Computed values

Within HISS, Co5 Ga6 Ni1(010) [Cmmm] (6.0 Å thick) is found to have a calculated band gap of 0.00 eV.